* Ag₃Bi in Pm3̄m, #221, cadmium atom occupying a bismuth lattice site (Cd_Bi), 1 in 8: DFT (PBEsol) (remark: doubtful: it includes the strain energy of another functional's geometry) substitution energy -0.7 eV
* willemite-II Si3N4 in I-43d, Ce substituting for Si, 1 in 24: DFT (PBEsol) substitution energy 1.9 eV
* TaN in P6₃/mmc, #194, manganese atom occupying a tantalum lattice site (Mn_Ta) (site 1 of 2), 1 in 16: PET-OMat-S (machine-learned potential) substitution energy 2.2 eV
* PdSi in P2₁3, #198, tin atom occupying a silicon lattice site (Sn_Si), 1 in 16: DFT (PBE) substitution energy 0.3 eV
* ordered In₀.₅Ga₀.₅P₀.₅Sb₀.₅ in P3m1, #156, nitrogen atom occupying a phosphorus lattice site (N_P) (next to 1 Ga and 3 In), 1 in 8: PBE+D3 (remark: doubtful: it includes the strain energy of another functional's geometry) substitution energy 1.1 eV
* bcc In, substitutional arsenic impurity (As_In), 1 in 32: SevenNet-l3i5 (machine-learned potential) substitution energy 0.0 eV
* LiCaSn in P6̄m2, #187, cadmium atom occupying a lithium lattice site (Cd_Li) (3-fold site), 1 in 12: rev-vdW-DF2 (remark: doubtful: it includes the strain energy of another functional's geometry) substitution energy -0.1 eV
* rock salt CaSe in Fm3̄m, #225, copper atom occupying a calcium lattice site (Cu_Ca), 1 in 16: DFT (r2SCAN) substitution energy 5.9 eV